Calculated properties

GeSc$_2$Se$_4$ in I$\bar{4}$m2 by GGA-PBE → hole mass (harmonic mean over directions) 0.524 m_e
AgC$_2$Li$_3$O$_6$ in P1 by GGA-PBEsol (remark: doubtful) → hole mass (harmonic mean over directions) 2.431 m_e
Al$_2$AsGaSb$_2$ in Imm2 by GGA-PBEsol → hole mass (harmonic mean over directions) 0.120 m_e, shear modulus (Hill average) 32.09 GPa, Young's modulus (Hill average) 81.22 GPa, Poisson's ratio (Hill average) 0.266, Vickers hardness (empirical estimate) 4.845 GPa
Sn3SiO8 in P2/m by optB88-vdW → hole mass (harmonic mean over directions) 1.698 m_e
Sc2GaAl2N5 in Imm2 by LDA (remark: doubtful) → hole mass (harmonic mean over directions) 1.018 m_e
BiITe in P6$_3$mc by PBEsol+D3 → hole mass (harmonic mean over directions) 0.710 m_e
LiS$_3$SeTeY$_3$ in P$\bar{6}$ by LDA → hole mass (harmonic mean over directions) 0.709 m_e, energy of mixing from LiY3S3Se2 and LiY3S3Te2 in the P-62m structure -3.157 meV/atom
HfO$_3$Sn in R$\bar{3}$ by LDA → hole mass (harmonic mean over directions) 0.566 m_e
NaLiSi4N6 in Cm by rSCAN → hole mass (harmonic mean over directions) 2.295 m_e
ordered W$_{0.25}$Mo$_{0.75}$S$_{1.25}$Se$_{0.75}$ in Pm by r2SCAN+rVV10 → hole mass (harmonic mean over directions) 0.823 m_e
LiGaS2 in P-3m1 by PW91 → hole mass (harmonic mean over directions) 0.537 m_e
ordered As$_2$S$_2$Te$_{0.5}$Se$_{0.5}$ in Imm2 by PBEsol+D3 (remark: doubtful: it relaxed to a cell whose proportions differ from the given one's by over 8%) → hole mass (harmonic mean over directions) 0.424 m_e, energy of mixing from As2S2Te and As2S2Se in the I41md structure 3.717 meV/atom
OSn in Pmn2$_1$ by PBE+D3(BJ) → hole mass (harmonic mean over directions) 0.913 m_e
GeBiSbSe4 in R3m by LDA (remark: doubtful: the gap is so narrow that the bands may be inverted) → hole mass (harmonic mean over directions) 0.115 m_e
ordered K$_{0.5}$Na$_{1.5}$Te in P$\bar{4}$m2 by SCAN (remark: doubtful) → hole mass (harmonic mean over directions) 1.012 m_e
Hf$_2$O$_9$Pb$_3$Ti in Cm by GGA-PBE (remark: doubtful) → hole mass (harmonic mean over directions) 0.737 m_e
ordered WSe$_{1.5}$Te$_{0.5}$ in C2/m, free-standing 2D crystal, 2-layer stack by vdW-DF-cx → hole mass (harmonic mean over directions) 1.044 m_e
Al$_3$LaO$_9$Y$_2$ in P$\bar{3}$m1 by WC → hole mass (harmonic mean over directions) 0.803 m_e
Ge$_2$N$_8$SiZr$_3$ in C2 by GLLB-SC → hole mass (harmonic mean over directions) 1.038 m_e
ordered Cs$_{0.75}$Rb$_{0.25}$GaS$_2$ in C2 by PBE+D3 → hole mass (harmonic mean over directions) 2.071 m_e, energy of mixing from CsGaS2 and RbGaS2 in the C2/c structure 2.085 meV/atom
ordered Sn$_{0.25}$Ge$_{0.75}$S$_{0.375}$Se$_{0.625}$ in Pm, free-standing 2D crystal, 2-layer stack by rev-vdW-DF2 → hole mass (harmonic mean over directions) 0.363 m_e
Cs3KLi2La2Cl12 in P-4m2 by GGA-PBE (remark: doubtful) → hole mass (harmonic mean over directions) 2.071 m_e
Al$_2$LaO$_6$Y in R32 by GGA-PBE (remark: doubtful) → hole mass (harmonic mean over directions) 1.003 m_e
ordered SnS$_{0.5}$Se$_{1.5}$ in Cm, free-standing 2D crystal, 3-layer stack by r2SCAN+D3(BJ) → hole mass (harmonic mean over directions) 0.391 m_e